First-principles data

Task: estimate the AM05 result for MgCd2Zn5O8 (Pm).
Answer: heat of formation -1.55 eV per atom

Q: What does DFT-r2SCAN give for intermetallic Nb₃MoCo₈ (P3m1, trigonal)?
A: The heat of formation is -0.06 eV per atom.

Q: What does DFT-r2SCAN give for intermetallic AuIn (Cmcm, orthorhombic)?
A: The heat of formation is -0.27 eV per atom.
When AuIn (phase not stated) is measured, the formation enthalpy is -10.8 kcal/mol (298.15 K).

Task: estimate the PET-OMat-S (machine-learned potential) result for V2NiSi2 (C2/m).
Answer: heat of formation -0.47 eV per atom

Task: estimate the DFT-r2SCAN result for ZrNbCAs (P3̄m1, trigonal).
Answer: heat of formation -1.01 eV per atom

Task: estimate the r2SCAN+rVV10 result for TiMnSb (titanium manganese antimonide) (Pnma, orthorhombic) (remark: doubtful).
Answer: heat of formation -0.43 eV per atom

Task: estimate the DFT-HSE06 result for Sc₄Bi₂O (scandium bismuth oxide) (I4/mmm, tetragonal) (remark: doubtful: it includes the strain energy of another functional's geometry).
Answer: heat of formation -1.30 eV per atom

Q: What does DFT-HSE06 give for intermetallic CrPd₃Au (C2/c, monoclinic) (remark: not the ground state; doubtful: it includes the strain energy of another functional's geometry)?
A: The heat of formation is -0.21 eV per atom.

Q: What does DFT-r2SCAN give for intermetallic PtAu₃In₂ (C2/m, monoclinic)?
A: The heat of formation is -0.24 eV per atom.

Q: What does DFT-r2SCAN give for GaNbO₄ (gallium niobium oxide) (I4₁md, tetragonal)?
A: The heat of formation is -2.52 eV per atom.

Q: What does DFT-HSE06 give for melilite-type Ba₂MgSi₂O₇?
A: The heat of formation is -3.13 eV per atom.

Task: estimate the MS2 result for Pd6AgAlGa (Fmm2) (remark: doubtful: it includes the strain energy of another functional's geometry).
Answer: heat of formation -0.48 eV per atom

Q: What does DFT-PBEsol give for TiFePt2 (I4/mmm)?
A: The heat of formation is -0.71 eV per atom.

Task: estimate the r2SCAN+D3(BJ) result for As4SO3 (P1).
Answer: heat of formation -0.53 eV per atom

Task: estimate the vdW-DF-cx result for intermetallic MoIr₅RhGa (Pmmm, orthorhombic) (remark: doubtful: it includes the strain energy of another functional's geometry).
Answer: heat of formation -0.29 eV per atom

Q: What does optB86b-vdW give for BiF₂Cl (Cmcm, orthorhombic) (remark: doubtful: it includes the strain energy of another functional's geometry)?
A: The heat of formation is -2.10 eV per atom.

Task: estimate the PET-OMAD-S (machine-learned potential) result for Sc₅GeS₅ (C2/m, monoclinic).
Answer: heat of formation -1.82 eV per atom

Q: What does rev-vdW-DF2 give for Ca₃SnGe₅P₆ (Cm, monoclinic)?
A: The heat of formation is -0.50 eV per atom.

Task: estimate the LAK result for SnS (I4/m) (remark: doubtful: it includes the strain energy of another functional's geometry).
Answer: heat of formation -0.45 eV per atom
As measured, SnS (Pnma) has a formation enthalpy of -100 kJ/mol (298 K).

Task: estimate the vdW-DF3-opt2 result for intermetallic CaMgLa₄Zn₆ (I4/mmm, tetragonal).
Answer: heat of formation -0.29 eV per atom

Q: What does DFT-PBEsol give for intermetallic Pd₈InGa₂ (Immm, orthorhombic)?
A: The heat of formation is -0.49 eV per atom.

Task: estimate the WC result for intermetallic Zr₃Fe₂Cu (P4/mmm, tetragonal) (remark: doubtful: it includes the strain energy of another functional's geometry).
Answer: heat of formation -0.19 eV per atom

Task: estimate the DFT-HSE06 result for Y₄SiPTe₂ (P2/m, monoclinic).
Answer: heat of formation -1.57 eV per atom

Task: estimate the DFT-r2SCAN result for intermetallic HfPd₂In (P4/mmm, tetragonal).
Answer: heat of formation -0.68 eV per atom

Task: estimate the PET-OMat-S (machine-learned potential) result for BeZnS₂ (beryllium zinc sulfide) (Pmn2₁, orthorhombic).
Answer: heat of formation -0.92 eV per atom

Task: estimate the DFT-r2SCAN result for ordered Ga₂S₂Te₀.₂₅Se₀.₇₅ (Pmm2, orthorhombic).
Answer: heat of formation -0.76 eV per atom

Q: What does PET-MAD-S 1.6 (machine-learned potential) give for ordered Sc₃As₂Te₀.₅S₀.₅ (C2/m, monoclinic)?
A: The heat of formation is -1.66 eV per atom.

Q: What does DFT-r2SCAN give for intermetallic Au₃Zn₈ (C2/m, monoclinic)?
A: The heat of formation is -0.15 eV per atom.

Q: What does r2SCAN+rVV10 give for MnGeS₄ (C2/m, monoclinic)?
A: The heat of formation is -0.63 eV per atom.

Task: estimate the DFT-r2SCAN result for Zr₃Pd₃GeSi₂ (Imm2, orthorhombic).
Answer: heat of formation -0.85 eV per atom

Task: estimate the DFT-r2SCAN result for CaZn₂GaSi (calcium zinc gallium silicide) (I4̄m2, tetragonal).
Answer: heat of formation -0.30 eV per atom

Q: What does DFT-r2SCAN give for CaCu₂GaGe (calcium copper gallium germanide) (Imm2, orthorhombic)?
A: The heat of formation is -0.34 eV per atom.